Calculated properties

We ran optB86b-vdW on HfW17S36 (P-6m2) and found that its formation enthalpy is -0.91 eV per atom. When KNH2 (P21/m) is calculated with G0W0@r2SCAN, the calculated fundamental band gap from G₀W₀ is 5.07 eV. When triclinic Sr3MoO6 (No. 1) is calculated with HSE06, the calculated E_g^dir is 3.67 eV. When trigonal In2TiWB4O6N4 (No. 149) is calculated with r2SCAN, the formation enthalpy is -1.82 eV per atom. We ran HSE06, as a correction to r2SCAN+U+rVV10 on a (100) slab of monoclinic NiV2O6 (No. 15) and found that its IP (HSE06) is 9.85 eV and its depth of the HSE06 conduction band edge below the vacuum level at the most stable surface is 5.92 eV. When monoclinic Pt8AlSnGe6 (No. 6) is calculated with OFR2, the net magnetization is 0.00 μ_B/atom. We ran PBEsol on tetragonal Y2ScSi2 (No. 127) and found that its elastic shear modulus is 64 GPa and its elastic modulus is 154 GPa. We ran r2SCAN on Sr2CoGeO6 (P4/mmm) and found that its formation enthalpy is -2.18 eV per atom. We ran r2SCAN+rVV10, against HSE06's band edges on a hydrogen interstitial defect (H_i) in orthorhombic Cu2ZnSiTe4 (No. 31) and found that its E_C − E_D is 1.03 eV, its acceptor level position above E_v is 0.14 eV, its deepest defect transition level, from the nearer of the VBM and CBM is 0.14 eV and its E_f(H_i⁺, E_F = E_VBM) is 1.64 eV. We ran PBEsol on a (010) slab of orthorhombic HfZn (No. 63) and found that its surface energy is 1.72 J/m2. When triclinic Li2Mg5Ga4Te12 (No. 1) is calculated with HSE06, the calculated E_g^dir is 2.33 eV and the calculated SOC-corrected band gap is 2.08 eV. We ran r2SCAN+rVV10 on Cs2HgInBi2 (Ibam) and found that its elastic shear modulus is 7 GPa and its elastic modulus is 18 GPa.